First-principles data

hydrolytic Si–O bond scission of SiH₃-OH by H₃O⁺ in aqueous acid, plus 3 explicit H2O, etchant conc. 1 M, proceeding associatively by ωB97M-V/C-PCM//B3LYP-D4 (remark: this method missed its lab check; probably too high, as the hydronium must stay beside the bond) → ΔG of the reactant complex vs. separated reactants (25 °C) 25.9 kJ/mol, Gibbs free energy change for forming the intermediate adduct from the separated reactants at 25 °C 41.0 kJ/mol, ΔG of the product complex vs. separated reactants (25 °C) 26.3 kJ/mol
the aqueous cleavage of the Si-O bond of Si(CH3)(OH)2-OSiH3 (a cluster model of a low-k organosilicate) by HF2⁻, 2 further explicit waters, etchant at 1 mol/L, associative path by DLPNO-CCSD(T)/CBS//B3LYP-D4 plus ωB97M-V/SMD solvation (remark: this method missed its lab check) → ΔG of the reactant complex vs. separated reactants (25 °C) 14.6 kJ/mol, ΔG‡(TS1) vs. separated reactants (Si–F formation, 25 °C) 59.3 kJ/mol, Gibbs free energy change for forming the intermediate adduct from the separated reactants at 25 °C 46.9 kJ/mol, free energy of the second transition state (Si–O bond breaking and hydrogen transfer) with respect to the isolated reactants at 25 °C 55.2 kJ/mol, ΔG of the product complex vs. separated reactants (25 °C) 10.4 kJ/mol